Relaxed structures from a DFT study of these cases:
- an N vacancy with added 2 H near the interface of SiO2 on the polar faces of Al0.25Ga0.75N
- an N vacancy near the interface of SiO2 on the polar faces of Al0.25Ga0.75N

They can include metastable forms and reference structures, such as a clean host or a free molecule. Learned potentials proposed many of the starting structures, and made any amorphous part.

A periodic cell (Al20Ga59H8N74O73Si33, charge +3), relaxed in r2SCAN:
267
Lattice="11.4786 0 0 -0.4415 11.4701 0 0.8757 -0.6175 24.9292" pbc="T T T"
N 2.297 8.798 0.43
N 8.481 7.146 0.49
N 4.605 11.028 0.571
N 9.398 4.12 0.673
N 6.232 4.859 0.744
N 3.289 5.679 0.716
N 0.15 6.408 0.682
N 5.412 7.892 0.681
N 1.871 0.386 0.842
N 7.217 1.871 0.849
N 1.026 3.358 0.832
N 10.749 9.525 0.815
N 7.767 10.28 0.836
N 10.366 1.104 0.918
N 4.124 2.661 0.937
Ga 8.024 5.367 1.219
Ga 1.909 6.994 1.226
Ga 10.287 7.676 1.192
Ga 4.085 9.261 1.18
Al 1.046 10.033 1.231
Ga 6.778 0.052 1.304
Ga 3.73 0.815 1.274
Ga 11.148 4.662 1.309
Ga 7.203 8.475 1.288
Al 0.586 1.622 1.432
Ga 9.004 2.356 1.378
Ga 2.776 3.934 1.398
Al 5.011 6.137 1.361
Al 9.48 10.82 1.387
Ga 5.9 3.129 1.471
N 8.03 5.404 3.224
N 1.96 6.97 3.237
N 10.272 7.684 3.185
N 4.1 9.187 3.229
N 1.09 9.951 3.171
N 6.763 0.058 3.275
N 3.711 0.824 3.27
N 0.619 1.609 3.311
N 8.961 2.366 3.338
N 2.798 3.95 3.348
N 11.165 4.648 3.274
N 4.997 6.181 3.294
N 7.147 8.445 3.263
N 9.441 10.76 3.276
N 5.895 3.158 3.398
Ga 1.938 0.289 3.839
Ga 0.153 6.442 3.831
Ga 8.52 7.173 3.833
Al 5.414 7.952 3.845
Al 2.36 8.719 3.829
Ga 10.772 9.465 3.812
Ga 7.659 10.253 3.848
Ga 10.314 1.087 3.886
Ga 7.199 1.835 3.938
Ga 4.11 2.615 3.92
Ga 1.024 3.397 3.922
Ga 9.386 4.167 3.891
Al 6.322 4.919 3.876
Al 3.236 5.7 3.864
Ga 4.564 10.997 3.861
N 1.928 0.299 5.813
N 10.306 1.078 5.842
N 6.334 4.897 5.793
N 3.198 5.69 5.796
N 0.176 6.406 5.834
N 8.537 7.186 5.802
N 2.371 8.691 5.775
N 10.754 9.471 5.782
N 7.62 10.294 5.827
N 7.179 1.796 5.9
N 4.105 2.61 5.898
N 0.991 3.404 5.883
N 9.434 4.17 5.86
N 5.404 7.984 5.86
N 4.584 10.988 5.854
Al 4.073 9.262 6.342
Al 6.751 0.046 6.44
Ga 0.599 1.579 6.427
Ga 8.97 2.359 6.425
Al 11.169 4.657 6.419
Ga 4.984 6.12 6.361
Al 1.904 6.939 6.378
Ga 10.305 7.697 6.414
Ga 7.26 8.492 6.364
Ga 1.027 9.988 6.404
Ga 9.426 10.751 6.401
Ga 3.683 0.803 6.45
Ga 5.891 3.124 6.484
Ga 2.768 3.894 6.453
Ga 8.082 5.418 6.478
N 11.164 4.627 8.327
N 1.921 6.912 8.309
N 4.133 9.22 8.303
N 6.733 0.045 8.367
N 0.63 1.535 8.394
N 8.956 2.345 8.367
N 5.045 6.168 8.42
N 10.263 7.718 8.382
Al 5.445 7.951 8.405
N 7.183 8.454 8.372
N 1.044 10.033 8.384
N 9.418 10.729 8.358
N 3.663 0.821 8.456
N 5.854 3.171 8.492
N 2.816 3.854 8.471
N 8.021 5.41 8.451
Ga 10.289 1.059 8.931
Ga 0.098 6.42 8.92
Ga 2.353 8.715 8.883
Al 1.92 0.302 9.001
Ga 7.208 1.825 9.009
Al 4.128 2.576 8.979
Ga 0.978 3.339 8.975
Ga 9.393 4.129 8.995
Ga 3.269 5.672 8.963
Ga 10.749 9.487 9.019
Ga 7.645 10.248 8.974
Ga 4.552 10.994 8.979
Al 6.321 4.924 9.107
Ga 8.509 7.197 9.078
N 2.369 8.636 10.822
N 1.894 0.298 10.915
N 10.27 1.088 10.85
N 4.101 2.575 10.911
N 9.414 4.079 10.923
N 0.141 6.445 10.855
N 7.668 10.231 10.89
N 7.24 1.809 10.975
N 0.977 3.272 11.006
N 8.5 7.215 11.033
N 10.783 9.514 11.036
O 4.448 10.89 11.034
N 6.297 4.933 11.086
N 3.214 5.681 11.052
Ga 2.742 3.852 11.249
Al 1.855 6.915 11.178
Al 0.511 1.479 11.523
Al 9.012 2.342 11.514
Ga 5.878 3.076 11.466
Ga 1.111 9.972 11.507
Ga 9.427 10.797 11.491
Ga 11.162 4.658 11.551
Ga 3.563 0.871 11.723
Ga 8.163 5.39 11.678
Ga 10.311 7.698 11.733
Ga 7.273 8.527 11.743
Ga 6.932 0.053 11.822
Al 3.832 9.298 11.786
N 5.294 8.076 11.945
Ga 4.957 6.097 11.962
H 5.412 8.103 12.972
O 2.595 9.632 13.123
H 3.629 0.818 13.243
O 11.657 1.062 13.168
O 9.169 2.157 13.242
H 10.482 7.826 13.249
O 5.793 2.265 13.28
O 11.364 5.137 13.278
O 8.681 5.323 13.401
H 6.753 2.196 13.467
O 7.47 9.021 13.515
O 9.03 11.126 13.655
O 4.907 5.823 13.761
Si 7.416 10.583 13.873
Si 10.247 1.168 13.951
Si 10.067 5.285 14.236
O 3.649 7.882 14.706
Si 3.02 9.364 14.73
O 3.674 3.105 14.806
O 4.25 10.408 14.847
Si 5.205 2.629 14.862
O 6.367 3.7 15.094
Si 4.162 6.387 15.094
O 10.122 6.595 15.216
O 10.13 4.035 15.252
O 2.798 5.493 15.294
O 6.77 10.963 15.3
O 10.597 1.521 15.48
O 5.377 1.307 15.735
O 1.145 3.32 15.712
Si 2.626 3.955 15.788
O 1.878 9.504 15.84
Si 5.683 -0.282 15.861
Si 11.054 2.999 16.049
O 7.83 5.667 16.058
Si 7.225 4.185 16.369
Si 9.022 6.76 16.386
O 5.078 6.468 16.45
O 8.652 8.348 16.536
O 10.916 9.739 16.666
O 8.22 3.017 16.849
Si 0.947 9.413 17.196
O 3.182 3.884 17.281
O 4.954 10.641 17.325
Si 9.473 9.476 17.387
O 6.103 4.304 17.523
O 10.687 3.078 17.627
O 8.57 10.806 17.651
O 9.545 6.308 17.848
Si 5.645 5.815 17.877
O 1.022 7.945 17.91
Si 9.15 2.995 18.198
O 1.455 10.549 18.248
O 6.978 6.416 18.629
Si 3.161 4.64 18.723
O 1.825 5.543 18.85
Si 5.39 -0.422 18.915
O 4.395 5.692 18.873
O 9.883 8.964 18.869
Si 8.484 0.078 19.03
O 8.95 1.622 18.998
Si 8.497 5.873 19.019
O 4.473 0.906 19.076
O 8.669 4.252 19.116
O 6.902 0.004 19.204
Si 1.387 7.057 19.247
O 3.352 3.422 19.738
O 4.456 9.737 19.744
Si 1.694 -0.365 19.781
O 2.11 1.178 19.994
O 2.632 7.804 19.952
Si 3.585 1.862 20.064
Si 9.978 9.863 20.226
O 11.191 10.917 20.188
O 11.629 6.856 20.293
O 8.654 10.773 20.317
O 8.954 6.553 20.395
Si 3.283 9.093 20.681
O 2.15 10.243 20.808
Si 10.274 7.146 21.122
O 10.156 8.743 21.357
O 4.375 1.921 21.467
O 5.774 -0.269 22.052
O 3.658 8.628 22.2
Si 5.252 1.155 22.567
O 10.185 6.464 22.625
O 5.352 4.149 23.227
O 1.57 7.275 23.215
O 6.139 8.607 23.158
O 11.497 4.212 23.27
O 2.751 4.66 23.339
O 6.458 1.907 23.361
O 10.163 1.875 23.378
O 8.79 4.102 23.382
O 7.404 6.219 23.386
O 1.537 0.841 23.471
O 4.676 6.574 23.531
Si 2.716 8.342 23.509
O 8.72 8.294 23.546
Ga 6.003 10.349 23.483
Ga 1.184 5.536 23.642
O 10.328 10.315 23.641
O 7.747 10.877 23.569
O 4.121 0.648 23.702
Ga 7.026 3.69 23.701
Si 8.963 6.709 23.672
O 2.027 9.827 23.66
Si 10.21 3.423 23.777
Si 4.202 5.038 23.831
Si 6.15 7.198 23.819
Ga 11.272 0.565 23.852
Si 2.717 -0.081 24.001
Si 8.848 9.818 23.986
H 1.93 2.732 24.735
H 11.568 8.997 24.722
H 8.057 1.232 24.751
H 5.094 2.09 24.851

A periodic cell (Al20Ga59H8N74O73Si33, charge +3), relaxed in r2SCAN:
267
Lattice="11.4786 0 0 -0.4415 11.4701 0 0.8757 -0.6175 24.9292" pbc="T T T"
N 2.295 8.797 0.438
N 8.48 7.143 0.493
N 4.606 11.025 0.574
N 9.395 4.118 0.677
N 6.231 4.858 0.749
N 3.288 5.678 0.719
N 0.148 6.406 0.686
N 5.412 7.892 0.684
N 1.023 3.357 0.837
N 10.744 9.524 0.823
N 7.766 10.281 0.841
N 1.868 0.384 0.853
N 10.363 1.102 0.923
N 7.214 1.869 0.854
N 4.122 2.66 0.941
Ga 8.023 5.365 1.223
Ga 1.908 6.992 1.229
Ga 10.284 7.675 1.193
Ga 4.084 9.261 1.185
Al 1.041 10.032 1.236
Ga 6.777 0.051 1.31
Ga 3.729 0.814 1.276
Ga 11.145 4.661 1.312
Ga 7.202 8.476 1.291
Al 0.582 1.621 1.438
Ga 9 2.355 1.383
Ga 2.774 3.933 1.4
Al 5.01 6.137 1.365
Al 9.476 10.821 1.397
Ga 5.898 3.127 1.477
N 8.027 5.401 3.229
N 1.957 6.97 3.238
N 10.268 7.684 3.187
N 4.098 9.187 3.232
N 1.086 9.95 3.174
N 6.76 0.059 3.281
N 3.709 0.824 3.273
N 0.613 1.61 3.316
N 8.955 2.366 3.343
N 2.796 3.949 3.35
N 11.159 4.647 3.277
N 4.996 6.18 3.297
N 7.143 8.447 3.27
N 9.435 10.762 3.287
N 5.893 3.157 3.404
Ga 1.936 0.29 3.839
Ga 0.15 6.442 3.829
Ga 8.516 7.171 3.832
Al 5.409 7.952 3.848
Al 2.357 8.72 3.829
Ga 10.768 9.465 3.813
Ga 10.308 1.091 3.893
Ga 7.195 1.834 3.948
Ga 4.109 2.615 3.925
Ga 1.022 3.399 3.922
Ga 9.382 4.165 3.897
Al 6.319 4.917 3.882
Al 3.233 5.699 3.864
Ga 7.651 10.256 3.857
Ga 4.561 10.998 3.868
N 1.924 0.301 5.81
N 6.33 4.892 5.8
N 3.194 5.692 5.792
N 0.171 6.407 5.83
N 8.531 7.183 5.801
N 2.367 8.693 5.771
N 10.749 9.472 5.783
N 7.61 10.299 5.844
N 10.297 1.084 5.851
N 7.174 1.794 5.912
N 4.106 2.612 5.902
N 0.989 3.407 5.881
N 9.428 4.166 5.868
N 5.398 7.982 5.865
N 4.58 10.991 5.86
Al 4.066 9.267 6.348
Ga 0.597 1.583 6.42
Ga 8.956 2.359 6.445
Al 11.166 4.658 6.416
Ga 4.978 6.115 6.363
Al 1.901 6.94 6.372
Ga 10.3 7.696 6.407
Ga 7.252 8.487 6.355
Ga 1.026 9.99 6.4
Ga 9.425 10.755 6.395
Al 6.738 0.052 6.465
Ga 3.678 0.806 6.458
Ga 5.891 3.12 6.504
Ga 2.767 3.896 6.451
Ga 8.076 5.416 6.482
N 11.162 4.631 8.321
N 1.915 6.913 8.298
N 4.124 9.22 8.299
N 6.718 0.048 8.408
N 3.65 0.828 8.446
N 0.623 1.543 8.385
N 8.938 2.346 8.395
N 5.04 6.166 8.419
N 10.253 7.718 8.375
Al 5.432 7.95 8.39
N 7.175 8.447 8.365
N 1.041 10.034 8.378
N 9.418 10.733 8.358
N 5.859 3.164 8.513
N 2.815 3.86 8.462
N 8.018 5.41 8.459
Ga 10.29 1.069 8.918
Ga 0.097 6.427 8.908
Ga 2.348 8.712 8.884
Ga 7.639 10.239 8.916
Al 1.911 0.309 8.997
Al 4.124 2.577 8.98
Ga 0.981 3.346 8.965
Ga 9.397 4.137 8.995
Ga 3.261 5.677 8.963
Ga 10.753 9.482 8.999
Ga 4.519 10.993 9.03
Ga 7.196 1.818 9.094
Al 6.315 4.924 9.117
Ga 8.502 7.195 9.075
N 10.276 1.106 10.847
N 0.127 6.468 10.839
N 2.332 8.621 10.821
N 1.851 0.309 10.902
N 4.093 2.58 10.896
N 9.454 4.121 10.93
N 7.723 10.177 10.863
N 0.978 3.288 10.993
N 8.485 7.232 11.033
N 10.773 9.513 11.018
O 4.248 10.862 10.963
N 7.291 1.929 11.064
N 6.292 4.971 11.092
N 3.202 5.686 11.051
H 7.019 10.864 11.128
Ga 2.748 3.849 11.244
Al 1.838 6.912 11.197
Ga 9.458 10.811 11.438
Al 0.522 1.502 11.517
Al 9.063 2.399 11.485
Ga 5.846 3.129 11.522
Ga 11.195 4.692 11.541
Ga 1.104 9.981 11.481
Ga 3.564 0.855 11.707
Ga 8.162 5.403 11.68
Ga 10.299 7.705 11.728
Ga 7.231 8.508 11.745
Al 3.793 9.313 11.763
N 5.27 8.099 11.937
Ga 4.942 6.119 11.953
Ga 7.145 0.99 12.814
H 5.365 8.135 12.966
O 2.585 9.62 13.127
H 3.478 0.811 13.227
O 11.624 1.154 13.169
O 9.045 1.985 13.233
O 5.691 2.161 13.193
H 10.468 7.844 13.243
O 11.445 5.184 13.263
O 8.759 5.342 13.379
O 7.435 9.067 13.48
O 4.928 5.822 13.746
O 9.139 11.04 13.828
Si 10.253 1.118 14.002
Si 7.527 10.552 14.039
Si 10.142 5.296 14.217
O 3.612 7.84 14.687
Si 3.033 9.342 14.72
Si 5.296 2.55 14.766
O 4.296 10.354 14.831
O 3.757 3.032 14.869
O 6.447 3.651 14.98
Si 4.168 6.362 15.08
O 10.194 3.992 15.165
O 10.187 6.574 15.233
O 2.842 5.424 15.293
O 10.597 1.512 15.513
O 6.815 10.745 15.469
O 5.541 1.238 15.661
O 1.195 3.266 15.7
Si 2.689 3.886 15.801
Si 5.707 -0.357 15.888
O 1.919 9.51 15.854
Si 11.1 2.996 16.037
O 7.859 5.663 16.001
Si 7.245 4.174 16.278
O 5.09 6.482 16.43
Si 9.051 6.74 16.37
O 8.695 8.333 16.51
O 10.956 9.722 16.663
O 8.255 3.034 16.801
Si 0.985 9.409 17.206
O 3.17 3.842 17.319
O 4.85 10.633 17.343
O 6.101 4.29 17.413
Si 9.512 9.457 17.374
O 10.707 3.116 17.605
O 8.621 10.794 17.624
Si 5.657 5.788 17.832
O 9.553 6.282 17.834
O 1.058 7.944 17.924
Si 9.164 2.999 18.161
O 1.473 10.55 18.261
O 6.988 6.378 18.594
Si 3.171 4.626 18.739
O 4.424 5.659 18.849
Si 5.381 -0.422 18.927
O 8.965 1.613 18.941
O 1.847 5.544 18.876
O 9.899 8.947 18.862
Si 8.501 0.069 18.986
Si 8.502 5.849 19.003
O 6.916 -0.017 19.128
O 4.492 0.918 19.125
O 8.669 4.229 19.103
Si 1.407 7.058 19.267
Si 1.699 -0.368 19.793
O 3.355 3.428 19.78
O 4.469 9.743 19.778
O 2.11 1.177 20.006
O 2.65 7.801 19.982
Si 3.582 1.866 20.098
Si 9.976 9.855 20.215
O 11.195 10.903 20.191
O 11.635 6.865 20.299
O 8.655 10.771 20.284
O 8.959 6.534 20.377
Si 3.291 9.098 20.706
O 2.154 10.243 20.825
Si 10.268 7.14 21.114
O 10.13 8.737 21.351
O 4.352 1.924 21.511
O 5.79 -0.259 22.051
O 3.663 8.644 22.228
Si 5.251 1.151 22.586
O 10.176 6.46 22.619
O 5.355 4.155 23.226
O 1.572 7.271 23.219
O 6.146 8.605 23.157
O 11.495 4.213 23.273
O 2.752 4.657 23.343
O 6.451 1.907 23.383
O 10.166 1.873 23.381
O 8.788 4.098 23.385
O 7.403 6.218 23.39
O 1.541 0.842 23.48
O 4.675 6.576 23.536
Si 2.711 8.342 23.525
Ga 6.006 10.347 23.484
Ga 1.185 5.533 23.646
O 8.724 8.293 23.556
O 10.33 10.314 23.642
O 7.75 10.877 23.572
O 4.13 0.617 23.719
Ga 7.025 3.692 23.709
Si 8.962 6.707 23.674
O 2.006 9.82 23.678
Si 10.208 3.421 23.781
Si 4.203 5.038 23.833
Si 6.15 7.198 23.822
Ga 11.274 0.563 23.857
Si 2.714 -0.089 24.012
Si 8.851 9.818 23.991
H 1.927 2.729 24.739
H 11.561 9.002 24.73
H 8.053 1.231 24.756
H 5.1 2.091 24.857

A periodic cell (Al20Ga59H8N74O73Si33, charge +3), relaxed in r2SCAN:
267
Lattice="11.4786 0 0 -0.4415 11.4701 0 0.8757 -0.6175 24.9292" pbc="T T T"
N 2.265 8.804 0.437
N 8.458 7.151 0.495
N 4.583 11.032 0.565
N 9.365 4.124 0.681
N 6.209 4.862 0.742
N 3.264 5.685 0.706
N 0.125 6.412 0.69
N 5.391 7.899 0.671
N 1 3.361 0.842
N 10.715 9.528 0.835
N 7.74 10.29 0.829
N 1.84 0.381 0.865
N 10.335 1.104 0.933
N 7.185 1.871 0.862
N 4.098 2.666 0.952
Ga 7.995 5.374 1.232
Ga 1.888 6.994 1.233
Ga 10.257 7.676 1.204
Ga 4.06 9.266 1.177
Ga 6.749 0.051 1.318
Ga 3.708 0.816 1.277
Ga 11.118 4.664 1.31
Ga 7.179 8.484 1.284
Al 1.014 10.03 1.252
Al 0.556 1.624 1.445
Ga 8.971 2.359 1.386
Ga 2.752 3.944 1.403
Al 4.986 6.141 1.355
Al 9.443 10.822 1.407
Ga 5.874 3.138 1.486
N 7.992 5.405 3.239
N 1.937 6.966 3.244
N 10.235 7.68 3.199
N 7.117 8.448 3.247
N 4.068 9.188 3.204
N 1.06 9.943 3.187
N 6.731 0.052 3.29
N 3.688 0.82 3.277
N 0.585 1.61 3.323
N 8.924 2.368 3.347
N 11.13 4.646 3.275
N 4.969 6.175 3.274
N 9.398 10.758 3.298
N 5.867 3.164 3.413
N 2.773 3.955 3.354
Ga 1.914 0.289 3.833
Ga 0.127 6.439 3.826
Ga 8.47 7.179 3.846
Al 5.38 7.948 3.828
Al 2.345 8.716 3.838
Ga 10.738 9.461 3.815
Ga 10.275 1.09 3.889
Ga 7.161 1.832 3.947
Ga 4.083 2.615 3.925
Ga 0.999 3.405 3.918
Ga 9.351 4.17 3.894
Al 6.279 4.929 3.903
Al 3.224 5.702 3.881
Ga 7.612 10.237 3.876
Ga 4.531 10.979 3.879
N 1.9 0.295 5.804
N 6.281 4.91 5.827
N 3.192 5.694 5.814
N 0.143 6.399 5.825
N 8.469 7.191 5.819
N 5.366 7.975 5.761
N 2.362 8.683 5.785
N 10.721 9.465 5.788
N 10.262 1.079 5.853
N 7.136 1.79 5.913
N 4.078 2.605 5.902
N 0.969 3.41 5.877
N 9.399 4.167 5.866
N 7.564 10.267 5.869
N 4.551 10.96 5.875
Ga 3.662 0.792 6.441
Ga 0.574 1.584 6.388
Ga 8.916 2.363 6.426
Al 11.139 4.652 6.412
Al 1.88 6.928 6.365
Ga 10.253 7.678 6.374
Ga 7.129 8.451 6.429
Al 4.093 9.207 6.404
Ga 1.015 9.977 6.372
Ga 9.376 10.741 6.372
Al 6.703 0.043 6.461
Ga 5.856 3.129 6.501
Ga 2.753 3.902 6.45
Ga 8.038 5.413 6.478
Ga 4.97 6.195 6.453
N 11.136 4.615 8.324
N 1.883 6.892 8.291
N 10.215 7.684 8.338
N 4.124 9.174 8.342
N 6.684 0.042 8.408
N 3.63 0.823 8.431
N 0.6 1.545 8.35
N 8.899 2.349 8.381
N 7.083 8.416 8.432
N 1.013 10.025 8.36
N 9.369 10.731 8.353
N 5.832 3.148 8.522
N 2.791 3.846 8.477
N 7.99 5.389 8.461
N 5.016 6.186 8.486
Ga 10.267 1.088 8.843
Ga 2.329 8.69 8.845
Al 1.89 0.316 8.935
Ga 0.074 6.416 8.892
Ga 10.71 9.447 8.888
Ga 7.583 10.214 8.88
Al 4.1 2.562 8.985
Ga 0.961 3.335 8.96
Ga 9.369 4.13 8.992
Ga 3.235 5.666 8.968
Ga 8.466 7.179 9.041
Ga 4.48 10.969 9.011
Ga 7.168 1.804 9.081
Al 6.284 4.908 9.115
Al 5.365 7.949 9.081
N 1.831 0.306 10.842
N 10.267 1.123 10.776
N 11.572 6.46 10.822
N 2.271 8.614 10.799
N 4.075 2.549 10.913
N 9.437 4.1 10.943
N 10.708 9.473 10.9
N 7.681 10.185 10.886
N 0.96 3.257 11.008
N 8.468 7.212 11.018
O 4.233 10.843 10.954
N 7.283 1.891 11.074
N 6.288 4.931 11.103
N 3.165 5.677 11.087
N 5.286 8.035 11.083
H 6.978 10.889 11.099
Al 1.796 6.905 11.235
Ga 1.019 9.972 11.221
Ga 9.448 10.814 11.192
Ga 2.733 3.833 11.254
Al 0.5 1.462 11.497
Al 9.06 2.373 11.471
Ga 5.829 3.099 11.523
Ga 11.187 4.681 11.521
Ga 7.119 8.455 11.534
Al 3.851 9.21 11.65
Ga 3.547 0.798 11.692
Ga 8.149 5.384 11.68
Ga 10.265 7.695 11.692
Ga 4.962 6.203 11.835
Ga 7.17 0.988 12.814
O 11.558 0.897 13.09
H 3.423 0.734 13.211
O 9.061 1.872 13.216
O 5.731 2.134 13.23
O 11.496 5.223 13.227
H 10.437 7.911 13.202
O 2.949 9.257 13.177
O 8.808 5.424 13.366
O 7.275 9.047 13.479
O 5.097 6.265 13.661
Si 10.259 1.002 14.028
Si 7.452 10.621 14.13
O 9.048 10.982 14.127
Si 10.199 5.319 14.19
H 7.125 8.369 14.162
Si 5.368 2.559 14.797
Si 3.142 9.322 14.803
O 3.825 3.02 14.852
O 4.122 10.608 14.935
O 6.482 3.707 14.988
O 10.242 3.973 15.079
Si 4.381 6.46 15.118
O 3.066 5.468 15.166
O 10.281 6.56 15.246
O 3.905 7.989 15.239
O 10.748 1.529 15.454
O 6.675 10.596 15.519
O 1.281 3.39 15.604
Si 2.795 3.963 15.736
O 5.691 1.312 15.76
O 1.849 9.467 15.759
Si 5.637 -0.294 15.982
Si 11.204 3.029 15.955
O 7.993 5.588 16.037
Si 7.343 4.111 16.298
O 5.345 6.311 16.425
Si 9.155 6.689 16.397
O 8.712 8.27 16.479
O 8.368 2.951 16.743
O 10.947 9.699 16.669
Si 0.999 9.402 17.159
O 3.24 3.919 17.262
Si 9.506 9.414 17.363
O 4.825 10.666 17.43
O 10.824 3.122 17.529
O 6.262 4.173 17.5
O 8.591 10.736 17.596
Si 5.8 5.68 17.879
O 9.679 6.274 17.86
O 1.081 7.963 17.936
Si 9.293 2.945 18.101
O 1.514 10.564 18.186
O 7.114 6.301 18.634
Si 3.231 4.644 18.715
O 1.923 5.578 18.848
O 9.861 8.887 18.85
O 9.111 1.559 18.882
O 4.528 5.619 18.851
Si 5.423 -0.395 19.008
Si 8.544 0.05 18.969
Si 8.635 5.788 19.018
O 6.959 0.046 19.137
O 8.808 4.169 19.053
O 4.529 0.936 19.207
Si 1.468 7.078 19.268
Si 1.721 -0.379 19.724
O 3.352 3.424 19.736
O 4.546 9.755 19.848
O 2.099 1.173 19.962
O 2.726 7.811 19.965
Si 3.561 1.876 20.12
O 11.215 10.854 20.098
Si 9.995 9.813 20.187
O 11.721 6.865 20.33
O 8.681 10.742 20.267
O 9.073 6.446 20.405
Si 3.327 9.111 20.718
O 2.175 10.246 20.768
Si 10.347 7.118 21.145
O 10.173 8.717 21.339
O 4.27 1.953 21.564
O 5.761 -0.224 22.051
O 3.646 8.669 22.253
Si 5.207 1.172 22.608
O 10.217 6.474 22.662
O 6.143 8.62 23.143
O 5.343 4.18 23.208
O 1.551 7.277 23.215
O 11.485 4.201 23.285
O 2.734 4.676 23.326
O 6.411 1.925 23.399
O 10.138 1.876 23.389
O 8.771 4.105 23.373
O 7.401 6.235 23.379
O 1.518 0.857 23.496
O 4.663 6.592 23.526
O 8.725 8.305 23.537
Si 2.679 8.355 23.536
Ga 5.986 10.362 23.475
O 8.172 -0.583 23.554
O 10.311 10.326 23.632
O 4.106 0.609 23.742
Ga 7.006 3.708 23.711
Ga 1.163 5.538 23.651
Si 8.961 6.721 23.677
O 1.963 9.83 23.672
Si 10.185 3.426 23.785
Si 4.186 5.054 23.821
Si 6.14 7.211 23.811
Ga 11.25 0.571 23.867
Si 2.682 -0.087 24.027
Si 8.831 9.831 23.981
H 1.903 2.727 24.744
H 11.534 9.007 24.742
H 8.022 1.234 24.764
H 5.084 2.1 24.869
